First-principles data

With PET-OMat-S (machine-learned potential), we obtain for cubic Mn2CuGa (space group F-43m) an atomic volume of 13 Å3/atom.
With Stillinger-Weber (force field), we obtain for HgCdSeTe (space group R3m) an atomic volume of 31 Å3/atom.